Simulation summary

## P63/mmc Li3As(0001) on P63/mmc WSe2(0001)
r2SCAN+rVV10 results
work of separation: 0.363 J/m²
shortest distance across: 2.62 Å
interface dipole: -0.847 eV

## R-3m PtCoO2(01-12) on R-3m LiPb(11-20)
r2SCAN+rVV10 results
work of separation: 2.07 J/m²
shortest distance across: 1.93 Å
contact potential: 1.21 eV

## RuP2(010) [Pnnm] on top of Si(111) [Fd-3m], coincidence cell 2
r2SCAN+rVV10 results
work of separation: 2.27 J/m²
shortest distance across: 2.29 Å
interface dipole: 0.189 eV

## Cu2HgSiTe4(001) [I-42m] on top of CsPbBr3(100) [Pm-3m]
r2SCAN+rVV10 results
work of separation: 0.413 J/m²
shortest distance across: 2.48 Å
interface dipole: 0.0750 eV

## KTbS2(0001) [R-3m] on top of GaAs(111)A [F-43m], coincidence cell 3
r2SCAN+rVV10 results
work of separation: 0.335 J/m²
shortest distance across: 3.30 Å
interface dipole: -1.71 eV

## SrAs(10-10) [P-62m] on top of As2Se3(010) [P2_1/c]
r2SCAN+rVV10 results
work of separation: 0.923 J/m²
shortest distance across: 2.40 Å
interface dipole: -1.73 eV

## MgGeP2(110) [I-42d] on top of SnTe(110) [Fm-3m]
r2SCAN+rVV10 results
work of separation: 0.623 J/m²
shortest distance across: 2.54 Å
interface dipole: 0.341 eV

## GaSe(0001) [P-6m2] on top of BiOF(001) [P4/nmm]
r2SCAN+rVV10 results
work of separation: 0.291 J/m²
shortest distance across: 3.00 Å
interface dipole: -0.0993 eV

## LiI(100) [Fm-3m] on top of CaSO4(010) [Cmcm]
r2SCAN+rVV10 results
work of separation: 0.365 J/m²
shortest distance across: 2.05 Å
interface dipole: 0.379 eV

## In(001) [I4/mmm] on top of MoGe2(001) [Pnma], coincidence cell 3
r2SCAN+rVV10 results
work of separation: 2.36 J/m²
shortest distance across: 2.80 Å
contact potential: -0.0983 eV

## Pna21 BiInO3(010) on Pnma LaYO3(100)
r2SCAN+rVV10 results
work of separation: 2.27 J/m²
shortest distance across: 2.11 Å
interface dipole: 0.734 eV

## MnSb(10-11) [P6_3/mmc] on top of MoSi2(101) [I4/mmm]
r2SCAN+rVV10 results
work of separation: 2.20 J/m²
shortest distance across: 2.44 Å
contact potential: -1.65 eV

## Au(111) [Fm-3m] on top of Nb2GaC(0001) [P6_3/mmc], coincidence cell 2
r2SCAN+rVV10 results
work of separation: 3.87 J/m²
shortest distance across: 2.69 Å
contact potential: 0.614 eV

## Nb5Si3(110) [I4/mcm] on top of YAlO3(100) [Pnma]
r2SCAN+rVV10 results
remark: this method failed a lab check: work of separation
work of separation: 2.07 J/m²

## Y2BiO2(101) [I4/mmm] on top of SrSi6N8(010) [Imm2]
r2SCAN+rVV10 results
remark: this method failed a lab check: work of separation
work of separation: 1.49 J/m²

## BaTe(100) [Fm-3m] on top of La2O3(0001) [P-3m1]
r2SCAN+rVV10 results
work of separation: 0.650 J/m²
shortest distance across: 2.58 Å
interface dipole: 0.113 eV

## In(001) [I4/mmm] on top of LaZn5(0001) [P6/mmm], coincidence cell 3
r2SCAN+rVV10 results
work of separation: 1.77 J/m²
shortest distance across: 2.84 Å
contact potential: -0.624 eV

## Pnma Ir2Si(010) on Ama2 Sr2GeSe4(010), fit 2
r2SCAN+rVV10 results
remark: this method failed a lab check: work of separation
work of separation: 1.00 J/m²

## SrWO4(001) [I4_1/a] on top of Cu3VS4(100) [P-43m]
r2SCAN+rVV10 results
work of separation: 0.486 J/m²
shortest distance across: 2.03 Å
interface dipole: -0.272 eV

## Sn(100) on a ZnO(10−10) substrate
r2SCAN+rVV10 results
remark: this method failed a lab check: a work of adhesion's change between two substrates
work of separation: 0.920 J/m²
work of adhesion (at most twice the metal's surface energy): 0.922 J/m²

## R-3m Tl2O(0001) on P6322 BaAl2O4(0001)
r2SCAN+rVV10 results
work of separation: 0.517 J/m²
shortest distance across: 2.60 Å
interface dipole: 0.111 eV

## P21212 Pd7Se4(010) on P21/m ZrS3(001)
r2SCAN+rVV10 results
remark: this method failed a lab check: work of separation
work of separation: 0.987 J/m²

## Xe(100) [Fm-3m] on top of Ge(110) [Fd-3m], coincidence cell 2
r2SCAN+rVV10 results
work of separation: 0.138 J/m²
shortest distance across: 3.99 Å
interface dipole: -0.171 eV

## Rh(111) [Fm-3m] on top of CaCd2Sb2(0001) [P-3m1]
r2SCAN+rVV10 results
remark: this method failed a lab check: work of separation
work of separation: 2.20 J/m²

## Ir(001) on CaF2(111) (fluorite structure)
r2SCAN+rVV10 results
remark: this method failed a lab check: a work of adhesion's change between two substrates
work of separation: 0.520 J/m²
work of adhesion (at most twice the metal's surface energy): 0.521 J/m²
contact angle: 149 degrees

## BaZrN2(001) [P4/nmm] on top of MoTe2(0001) [P6_3/mmc]
r2SCAN+rVV10 results
work of separation: 0.479 J/m²
shortest distance across: 3.65 Å
interface dipole: -1.68 eV

## R32 Ni3Se2(10-11) on P42/m PdS(001)
r2SCAN+rVV10 results
remark: this method failed a lab check: work of separation
work of separation: 1.12 J/m²

## MgTe2O5(001) [Pbcn] on top of Y2Ti2O7(110) [Fd-3m]
r2SCAN+rVV10 results
work of separation: 0.700 J/m²
shortest distance across: 2.08 Å
interface dipole: 0.138 eV

## Ima2 Ca2Ga2O5(010) on Pna21 ZnSiN2(010)
r2SCAN+rVV10 results
work of separation: 2.35 J/m²
shortest distance across: 1.66 Å
interface dipole: -0.982 eV

## Ag(001) on a polar orthorhombic hafnia-type HfO2(210) substrate
r2SCAN+rVV10 results
remark: this method failed a lab check: a work of adhesion's change between two substrates
work of separation: 0.920 J/m²
work of adhesion (at most twice the metal's surface energy): 0.915 J/m²
contact angle: 107 degrees

## Ge(100) [Fd-3m] on top of Ba2PdF6(100) [Cmce]
r2SCAN+rVV10 results
work of separation: 0.839 J/m²
shortest distance across: 1.92 Å
interface dipole: 0.835 eV

## TaS2(0001) [P6_3/mmc] on top of CdSe(0001)A [P6_3mc]
r2SCAN+rVV10 results
remark: this method failed a lab check: work of separation
work of separation: 0.370 J/m²